Computed values

HSE06 hybrid DFT run on PdAu3Cu2In3 (P-62m), neutral Cu vacancy, 27-atom cell finished: DOS within ~0.4 eV of EF = 0.306 states/eV per atom
HISS run on double perovskite Ba2TmNbO6 finished: spin polarization around the Fermi energy = -100 %, maximum site-projected spin moment = 1.948 μB
r2SCAN+rVV10 run on rhombohedral Mn5Al8, vanadium-on-Al substitution (next to 9 Al and 3 Mn), 1 in 16 (remark: doubtful) finished: DOS within ~0.4 eV of EF = 0.465 states/eV per atom, spin polarization around the Fermi energy = -14.64 %, total spin moment per cell = 27.24 μB, maximum site-projected spin moment = 3.402 μB
BEEF-vdW run on B20 nickel monosilicide (P213, cubic), Cd-on-Ni substitution (Cd_Ni), 1 in 16 (remark: doubtful: the average over energy may be far from the value at the Fermi level itself, and can even change the other way) finished: DOS within ~0.4 eV of EF = 0.415 states/eV per atom
HSE06 hybrid DFT run on orthorhombic Ga2BN3 (Imm2, orthorhombic) finished: theoretical min. direct gap = 4.099 eV
HSE06 hybrid DFT run on tetragonal HfPtNiZn (I-4m2, tetragonal), Sc-on-Hf substitution (Sc_Hf), 1 in 8 finished: DOS within ~0.4 eV of EF = 0.207 states/eV per atom
HSE06+D3(BJ) run on monoclinic HfZrVS6 (Cm, monoclinic), ultrathin sheet, 1 layer finished: magnetization M = 0.11 μ_B/atom
DFT-LDA run on rhombohedral HfTiNi2Si2 (R3m, rhombohedral), (11-20) face, 7.9 Å film finished: electron affinity (EA) = 4.21 eV
AM05 run on hexagonal Co2Al5 (P63/mmc, hexagonal), Cu-on-Al substitution (Cu_Al) (next to 6 Al and 6 Co), 1 in 20 finished: DOS within ~0.4 eV of EF = 0.393 states/eV per atom
DFT-LDA run on TlCdInBr6, (11-20)-cut slab, about 10 Å thick, with Cl for the outermost Br finished: E_vac − E_VBM = 7.17 eV
vdW-DF-cx run on tetragonal Ti12ZnGa3 (P4/mmm, tetragonal), neutral Zn-on-Ti antisite (Zn_Ti) (site 2 of 5), 32-atom cell, from the pure elements (remark: doubtful: it includes the strain energy of another functional's geometry) finished: E_form = -0.18 eV
r2SCAN meta-GGA run on Sr2Ir3CuGa4 (P-4m2), neutral B interstitial, 30-atom cell finished: max. displacement of host atoms = 0.515 Å